{"formula": "Pb₃Se₂SnTe₂", "sg": "No. 8", "xc": "DFT-r2SCAN", "mean distance from Se to its 6 nearest neighbours [Å]": 3.118}
{"formula": "Ba3STeSe", "sg": "P2/m", "case": "1 + 1 superlattice", "xc": "DFT-HSE06", "mean distance from Se to its 6 nearest neighbours [Å]": 3.375, "mean distance from Te to its 6 nearest neighbours [Å]": 3.413}
{"formula": "SSc₄SeZn₂", "sg": "No. 38", "case": "1/1 superlattice", "xc": "DFT-r2SCAN", "mean distance from Se to its 6 nearest neighbours [Å]": 2.701}
{"formula": "BaSe₂Sr₂Te", "sg": "No. 9", "xc": "DFT-HSE06", "mean distance from Se to its 6 nearest neighbours [Å]": 3.242}
{"formula": "ordered NbSe₀.₅S₀.₅", "sg": "No. 25", "case": "4/4 superlattice", "xc": "DFT-r2SCAN", "mean distance from Se to its 6 nearest neighbours [Å]": 2.620}
{"formula": "BaCaSeTe", "sg": "No. 11", "xc": "DFT-r2SCAN", "mean distance from Se to its 6 nearest neighbours [Å]": 3.190}
{"formula": "Pb₃SSeSnTe₂", "sg": "No. 6", "case": "2/2 superlattice", "xc": "DFT-r2SCAN", "mean distance from Se to its 6 nearest neighbours [Å]": 3.105, "mean distance from S to its 6 nearest neighbours [Å]": 3.073}
{"formula": "MgCdSe2", "sg": "C2/m", "xc": "DFT-r2SCAN", "mean distance from Se to its 6 nearest neighbours [Å]": 2.795}
{"formula": "Sn3Pb3SeSTe4", "sg": "P1", "case": "2 + 2 superlattice", "xc": "DFT-HSE06", "mean distance from Se to its 6 nearest neighbours [Å]": 3.093}